DFT-HSE06 gives aluminum incorporated on the iridium sublattice in IrBa₂O₄ [I4/mmm] (1-in-5 replacement) a substitutional energy of -6.1 eV.

r²SCAN+rVV10 predicts that tantalum incorporated on the zirconium sublattice in HgZr [P4/mmm] (1-in-16 replacement) has a substitutional energy of 1.2 eV.

DFT (LDA) predicts that Cd substituting for Ti in CaTi2O4 [Cmcm] (1 in 12) (remark: doubtful: it includes the strain energy of another functional's geometry) has a substitutional energy of 4.9 eV.

DFT-r2SCAN gives aluminum incorporated on the tin sublattice (site 2 of 2) in SnF₃ [Fm-3m] (1-in-8 replacement) (remark: doubtful: it includes the strain energy of another functional's geometry) a substitutional energy of -3.4 eV.

r²SCAN+SOC predicts that antimony incorporated on the niobium sublattice (next to 1 C and 5 N) in Nb₃Ti₅C₂N₆ [Pm] (1-in-6 replacement) (remark: doubtful: it includes the strain energy of another functional's geometry) has a substitutional energy of 6.7 eV.

DFT-r2SCAN gives manganese at a substitutional site in hcp elemental silver (1-in-36 replacement) (remark: doubtful: it includes the strain energy of another functional's geometry) a substitutional energy of 0.1 eV.

DFT-r2SCAN predicts that magnesium incorporated on the scandium sublattice in ScRa₂SbO₆ [Fm-3m] (1-in-4 replacement) has a substitutional energy of 4.9 eV.

DFT (LDA) predicts that bromine incorporated on the tellurium sublattice (3-fold site) in Chevrel-phase Mo₃Te₄ (1-in-16 replacement) (remark: doubtful: it includes the strain energy of another functional's geometry) has a substitutional energy of -1.2 eV.

DFT-PBEsol predicts that Cl substituting for Se in Y2PdSe [R-3m] (1 in 7) has a substitutional energy of 0.4 eV.

PET-OMAD-S (machine-learned potential) gives magnesium incorporated on the indium sublattice in InNb₂Hf₂ [I4/mmm] (1-in-5 replacement) a substitutional energy of 0.6 eV.

r²SCAN+D3(BJ)+SOC gives tellurium incorporated on the iodine sublattice in ScNa₂O₆I [R-3] (1-in-4 replacement) a substitutional energy of -1.2 eV.

DFT-PBEsol predicts that Si substituting for Ge (4-fold site) in Ca2CuZn4Ge3 [C222] (1 in 9) has a substitutional energy of 0.1 eV.

optB86b-vdW predicts that bromine incorporated on the selenium sublattice in Pt₂RbSe₃ [R-3m] (1-in-12 replacement) (remark: doubtful: it includes the strain energy of another functional's geometry) has a substitutional energy of 0.4 eV.

DFT (LDA) predicts that P substituting for Bi in LaYBi2 [R-3m] (1 in 14) (remark: doubtful: it includes the strain energy of another functional's geometry) has a substitutional energy of -0.7 eV.

DFT-HSE06 predicts that nitrogen incorporated on the sulfur sublattice (site 2 of 3) in ordered Sn₀.₅Ge₀.₅S₀.₃₇₅Se₀.₆₂₅ [Pm] (1-in-6 replacement) (remark: doubtful: it includes the strain energy of another functional's geometry) has a substitutional energy of 2.6 eV.

DFT-HSE06 gives bromine incorporated on the iodine sublattice (next to 2 In, 3 Rb and 1 Tl) in InTlRb₂I₄ [P2/m] (1-in-16 replacement) a substitutional energy of -0.3 eV.

DFT-r2SCAN predicts that magnesium incorporated on the scandium sublattice in ordered Sc₀.₂₅In₀.₅Ga₀.₂₅N [Cm] (1-in-4 replacement) has a substitutional energy of 3.3 eV.

SCAN+rVV10 predicts that silicon incorporated on the aluminum sublattice (site 1 of 4) in Al₈La₃Sr [P3m1] (1-in-24 replacement) (remark: doubtful: it includes the strain energy of another functional's geometry) has a substitutional energy of 0.0 eV.

r²SCAN+D3(BJ) gives germanium incorporated on the gallium sublattice (site 1 of 8) in ordered GaTe₀.₁₂₅Se₀.₆₂₅S₀.₂₅ [Pm] (1-in-32 replacement) (remark: doubtful) a substitutional energy of 2.0 eV.

DFT-PBEsol predicts that silver incorporated on the rhodium sublattice (12-fold site) in Rh₃YP [I4mm] (1-in-15 replacement) has a substitutional energy of 1.0 eV.

DFT-HSE06 predicts that yttrium incorporated on the barium sublattice in Ti₃SrBa₂O₉ [Cm] (1-in-4 replacement) (remark: doubtful: it includes the strain energy of another functional's geometry) has a substitutional energy of -0.2 eV.

r²SCAN+rVV10 predicts that Ir substituting for Os in Li4OsH6 [R-3c] (1 in 4) has a substitutional energy of 0.5 eV.

DFT (LDA) gives rhodium incorporated on the cobalt sublattice in Co₂CaSiP [I4mm] (1-in-10 replacement) (remark: doubtful: it includes the strain energy of another functional's geometry) a substitutional energy of -0.3 eV.

DFT-r2SCAN predicts that silicon incorporated on the boron sublattice (next to 3 As and 1 P) in In₃B₃P₅As [P3m1] (1-in-9 replacement) has a substitutional energy of -0.3 eV.